{"formula": "wurtzite gallium nitride", "sg": "P6_3mc", "case": "Zn(Ga)-V(N) complex, most stable geometry for each charge state", "xc": "r2SCAN", "remark": "not checked against measurements", "lowest principal value of the force dipole tensor at defect charge q = 0 (positive when it dilates the crystal) [eV]": -2.3, "median of the three elastic dipole tensor eigenvalues for the defect with charge 0 (positive when the crystal tends to expand) [eV]": -2.3, "maximum eigenvalue of the elastic dipole tensor Pij for q = 0 (positive = expansive) [eV]": -1.1}
{"formula": "zincblende boron nitride", "case": "C(B)-S(N) complex, most stable geometry for each charge state", "xc": "r2SCAN", "remark": "not checked against measurements", "minimum eigenvalue of the elastic dipole tensor P(q = +1), electron chemical potential at the VBM (positive for a defect that expands the host) [eV]": 19.4, "elastic dipole tensor, middle principal component, q = +1, EF at VBM, positive if the defect expands the lattice [eV]": 19.4, "maximum eigenvalue of the elastic dipole tensor Pij for q = +1 and EF = E_VBM (positive = expansive) [eV]": 31.7}
{"formula": "4H-silicon carbide", "sg": "P6_3mc", "case": "C-on-Si antisite defect next to vanadium replacing Si, most stable geometry for each charge state", "xc": "r2SCAN", "remark": "not checked against measurements", "lowest principal value of the force dipole tensor at defect charge q = 0 (positive when it dilates the crystal) [eV]": -12.7, "median of the three elastic dipole tensor eigenvalues for the defect with charge 0 (positive when the crystal tends to expand) [eV]": -9.3, "maximum eigenvalue of the elastic dipole tensor Pij for q = 0 (positive = expansive) [eV]": -4.8}
{"formula": "rutile tin dioxide", "sg": "P4_2/mnm", "case": "Al(Sn)-In(Sn) complex, most stable geometry for each charge state", "xc": "r2SCAN", "remark": "the pair may not be bound; not checked against measurements", "minimum eigenvalue of the elastic dipole tensor P(q = -2), electron chemical potential at the VBM (positive for a defect that expands the host) [eV]": -6.2, "elastic dipole tensor, middle principal component, q = -2, EF at VBM, positive if the defect expands the lattice [eV]": -3.7, "maximum eigenvalue of the elastic dipole tensor Pij for q = -2 and EF = E_VBM (positive = expansive) [eV]": -1.1}